First-principles data

At the PBEsol on r²SCAN+rVV10 geometries level, Mn-for-Zn substitution at the (213̄0) 180° domain wall of wurtzite-structure ZnO (IDB* wall with one kink per 2.5 unit cells, moving by kink propagation, q = 0, wall area per defect 89 Å²) (remark: not checked against measurements) shows an E_bind (defect–wall, positive when attractive) of 0.014 eV and an absolute difference in defect energy between the two domains of 0.000 eV.
At the r²SCAN on r²SCAN+rVV10 geometries level, Zr-for-Zn substitution at the (213̄0) 180° domain wall of wurtzite-structure ZnO (IDB* wall with one kink per 2.5 unit cells, moving by kink propagation, q = +2, wall area per defect 89 Å²) (remark: not checked against measurements; uncorrected for its images' field, which can attract the wall) shows an E_bind (defect–wall, positive when attractive) of 0.256 eV and an absolute difference in defect energy between the two domains of 0.000 eV.
At the r²SCAN on r²SCAN+rVV10 geometries level, Cr-for-Ga substitution at the (213̄0) 180° domain wall of wurtzite-structure GaN (IDB* wall with one kink per 2.5 unit cells, moving by kink propagation, q = 0, wall area per defect 87 Å²) (remark: not checked against measurements) shows an E_bind (defect–wall, positive when attractive) of 0.281 eV and an absolute difference in defect energy between the two domains of 0.002 eV.
At the HSE06 on r²SCAN+rVV10 geometries level, La dopant on the Hf site at the 180° (010) domain wall in orthorhombic Pca2_1 HfO₂ (with the tetragonal pattern reversed and the polar layers in register, which is locally Pbca, at -2% biaxial strain across the polar axis, charge -1, defect at (0, 0, 0) of the non-polar parent's cell, one defect per 52 Å² of wall) (remark: not checked against measurements; uncorrected for its images' field, which can attract the wall) shows an E_bind (defect–wall, positive when attractive) of 0.064 eV and an absolute difference in defect energy between the two domains of 0.001 eV.
At the r²SCAN on r²SCAN+rVV10 geometries level, a vacancy of O at the head-to-tail 90° domain wall on (011) in polar orthorhombic (Pca21) Hf0.5Zr0.5O2 (a twin that exchanges b and c, by the operation (a,c,b), cations ordered in planes that alternate along a, charge 0, defect at (0.25, 0.75, 0.75) of the non-polar parent's cell, 3-fold O site, one defect per 75 Å² of wall) (remark: not checked against measurements; the wall slides freely from some places) shows an E_bind (defect–wall, positive when attractive) of 0.249 eV.
According to PBEsol on r²SCAN+rVV10 geometries, an oxygen vacancy located in the (112̄0) 180° domain wall of wurtzite-structure ZnO (armchair-oriented inversion boundary, net defect charge 0 e, 116 Å² of interface per defect) (remark: not checked against measurements) has an E_bind (defect–wall, positive when attractive) of 0.101 eV and an absolute difference in defect energy between the two domains of 0.000 eV.
At the r²SCAN on r²SCAN+rVV10 geometries level, La in place of Zr paired with a vacancy of O at the 180° domain wall on (100) in polar orthorhombic (Pca21) ZrO2 (with the tetragonal pattern reversed and the polar layers in register, charge +1, defect at (0, 0, 0) and (-0.25, -0.25, 0.25) of the non-polar parent's cell, 3-fold O site, one defect per 51 Å² of wall) (remark: not checked against measurements; a lower state, in which the wall leaves or distant rows reverse, isn't counted; the wall slides freely from some places; the wall is held partway through a step, so it depends on the defects' spacing; uncorrected for its images' field, which can attract the wall) shows an E_bind (defect–wall, positive when attractive) of 1.038 eV.